Calculated properties

crystal  symmetry  case  observed  method  remark  result
Li4O5U(110) surface  I4/m, no. 87  4.7 Å thick  -  sX-LDA  -  calculated VBM–CBM gap 3.75 eV
WRu3  I4/mmm  -  -  PBEsol  -  density of electronic states g(E) within roughly 0.2 eV on either side of the Fermi level 0.823 states/eV per atom; VRH shear modulus G 182.4 GPa; Young's modulus (Voigt–Reuss–Hill average) 464.1 GPa; elastic constant C11 494.0 GPa; elastic constant C12 265.4 GPa; elastic constant C13 259.0 GPa
GaRuScZr  P4mm, no. 99  neutral Ru-site vacancy (V_Ru), 32 atoms per supercell  -  r²SCAN  -  mean outward relaxation of the nearest neighbours around the defect -0.058 Å; maximum host-atom displacement Δr_max 0.067 Å
Mo2TaTi  P4mm, no. 99  neutral Mo on the Ti site (Mo_Ti), 32 atoms per supercell  -  HISS  -  density of electronic states g(E) within roughly 0.4 eV on either side of the Fermi level 0.730 states/eV per atom
AlB2-type zirconium boride  -  Co substitutional on Zr (Co_Zr), 1 out of 8  -  r²SCAN  -  energy of substitution 4.57 eV
Cs2S2Zn  Ibam, no. 72  -  -  r²SCAN  -  calculated widest band gap in the vicinity of the Fermi level 3.187 eV; calculated highest occupied to lowest unoccupied eigenvalue gap 3.187 eV
MgBe3Cd2Se6  P1  -  -  HSE06  -  volume 22.0 Å³ per atom
FeCuAl  P4/nmm  (100) surface, 4.4 Å film  -  SCAN+rVV10  doubtful: it includes the strain energy of another functional's geometry  surface formation energy 2.29 J m-2
Ti3Ta2NbRu6  I4/mmm  neutral Ru vacancy (next to 2 Nb, 2 Ta and 4 Ti), 24-atom cell  -  r²SCAN  -  density of electronic states g(E) within roughly 0.4 eV on either side of the Fermi level 0.666 states/eV per atom
B2NP(100) surface  P-4m2, no. 115  13.0 Å thick  -  TPSS  doubtful: it includes the strain energy of another functional's geometry  surface formation energy 1.04 J m-2
Ni2Pt2Rh  C2/m, no. 12  -  -  PBEsol  -  ΔHf -0.03 eV atom⁻¹
AgAsCu2SSe3  Cm, no. 8  -  -  LC-ωPBE  doubtful: it includes the strain energy of another functional's geometry  ΔE_mix vs. I-42m AgCu2AsS4 and I-42m AgCu2AsSe4 3.002 meV atom⁻¹
Co2PtRh12  I4/m, no. 87  -  -  PET-OMat-S (machine-learned potential)  -  volume 13.8 Å³ per atom
AlFeGa4  I4/mcm, no. 140  Cd substitutional on Al (Cd_Al), 1 out of 4  -  PBEsol+DMFT  -  largest screened d-shell local moment in the paramagnetic phase 0.677 Bohr magnetons; maximum instantaneous local moment of a d shell 1.798 Bohr magnetons
CoPt3(110) surface  Pmmm, no. 47  8.8 Å thick  -  LDA  -  net magnetization 0.70 μ_B/atom
AgMgSc4Zn2  R-3m, no. 166  -  -  LDA  -  density of electronic states g(E) within roughly 0.2 eV on either side of the Fermi level 0.954 states/eV per atom
Ag3Co2CuSn2  R-3m, no. 166  -  -  r²SCAN  doubtful  degree of spin polarisation around EF -34.20 %; highest spin moment of any atom 1.325 Bohr magnetons
ScMg2Cu2  P-1  -  -  PBEsol  -  crystal density 4.055 g/cm³; average nearest-neighbor distance 2.578 Å
Ta2Nb3CN4  P-6m2  V substituting for Nb (site 2 of 2), 1 in 12  -  LDA  doubtful: it includes the strain energy of another functional's geometry  energy of substitution 0.42 eV
Ag3LaZn2  P63/mmc, no. 194  Zr substitutional on La (Zr_La), 1 out of 6  -  HSE06  -  density of electronic states g(E) within roughly 0.4 eV on either side of the Fermi level 0.401 states/eV per atom
AsGa6N3P2  C222, no. 21  Si substitutional on P (Si_P), 1 out of 4  -  LDA  doubtful  total spin magnetic moment of the cell 0.000 Bohr magnetons; highest spin moment of any atom 0.000 Bohr magnetons
Bi6Ga5In  C2/m, no. 12  -  -  r²SCAN  -  ΔHf 0.21 eV atom⁻¹
Cu2SiTe3(010) surface  Cc, no. 9  6.2 Å thick  -  mBEEF  -  E_vac − EF 5.42 eV
zincblende beryllium monoxide(110) surface  -  8.1 Å thick  BeO (P63mc): electron affinity 1.5 eV  r²SCAN  -  electron affinity 1.05 eV
Sc2PdCu  P4/mmm  -  -  PBEsol  -  ΔHf -0.59 eV atom⁻¹
Ag4Mn3Te8  R-3m  Al substituting for Mn, 1 in 6  -  PBEsol  -  density of electronic states g(E) within roughly 0.4 eV on either side of the Fermi level 0.559 states/eV per atom; degree of spin polarisation around EF 3.62 %; total spin magnetic moment of the cell 15.93 Bohr magnetons; highest spin moment of any atom 3.378 Bohr magnetons
As5Ba3Hf3P  Cm, no. 8  -  -  LDA  doubtful: it includes the strain energy of another functional's geometry  ΔE_mix vs. R-3m BaHfAs2 and R-3m BaHfP2 1.155 meV atom⁻¹
B6Co21Ga2  Fm-3m, no. 225  P substitutional on B (P_B), 1 out of 6  -  r²SCAN  -  energy of substitution -0.43 eV
AgIIn2Te3(010) surface  Cm, no. 8  8.9 Å thick  -  PBEsol  -  valence band maximum below the vacuum level 5.06 eV
HfZrS3Se  C2/m  -  -  rVV10  -  average electron effective mass 0.57 m0
Al4Cu4Ta3W  Cm, no. 8  neutral Ta-site vacancy (V_Ta) (next to 7 Al, 5 Cu and 4 Ta), 36-atom supercell, referenced to the pure elements  -  r²SCAN+SOC  doubtful: it includes the strain energy of another functional's geometry  formation enthalpy 3.42 eV
AlAs5Ga5Sb  Pm, no. 6  -  -  r²SCAN+D3(BJ)-ATM  -  calculated widest band gap in the vicinity of the Fermi level 0.676 eV; calculated highest occupied to lowest unoccupied eigenvalue gap 0.676 eV